La4RuPt2 (Pbam) by DFT (r2SCAN) -> electrons per atom (filled shells, La 5d) 2.1, band centre from the Fermi level (filled shells, La 5d) -2.22 eV, electrons per atom (filled shells, La 4f) 0.2, band centre from the Fermi level (filled shells, La 4f) -2.21 eV, electrons per atom (filled shells, Ru 4d) 7.4, band centre from the Fermi level (filled shells, Ru 4d) -1.99 eV
C7H8O2S2 (P2_1/c) by r²SCAN+rVV10 -> electron effective mass 4.00 electron masses
SnSi2As4 (P-42m) by hybrid DFT (HSE06) -> theoretical band gap 0.31 eV
LaCu3Zn2 (Cmcm) by DFT (r2SCAN) -> formation energy -0.24 eV per atom